First-principles data

1. Fe5Pt4Ni (space group Pmmm, #47), biaxially strained by +3.6% in the (001) plane: GGA-PBEsol density of states within about 0.2 eV of the Fermi level 0.705 states/eV per atom, spin polarisation near the Fermi level -41.08 %, largest spin moment on one atom 2.964 μB, energy relative to the unstrained cell 45.22 meV/atom, mean in-plane stress, positive in tension 14.51 GPa
2. Ti5NbC2As2 (space group Amm2, #38): TM density of states within about 0.2 eV of the Fermi level 0.416 states/eV per atom